TiSi3O8 [Pmm2] / DFT (r2SCAN) (remark: doubtful: it includes the strain energy of another functional's geometry) / E_form: -2.9 eV per atom
Sc3Ga2N5 [I4/mmm] / MACE-MPA-0 (machine-learned potential) / E_form: -1.2 eV per atom
Cs2SnPbBr3Cl3 [#47] / MACE-MPA-0 (machine-learned potential) / E_form: -1.5 eV per atom
CaTlInN2 [Cm] / PW91 (remark: doubtful: it includes the strain energy of another functional's geometry) / E_form: -0.1 eV per atom
Sn2CS2 [#139] / DFT-LDA / E_form: 0.4 eV per atom
NbWMoSi6 [#44] / DFT (r2SCAN) / E_form: -0.4 eV per atom
GaAl2BP4 [Cm] / DFT (r2SCAN) (remark: doubtful: it includes the strain energy of another functional's geometry) / E_form: -0.4 eV per atom
Ba2ZrSnO6 [#123] / vdW-DF-C09 (remark: doubtful: it includes the strain energy of another functional's geometry) / E_form: -3.2 eV per atom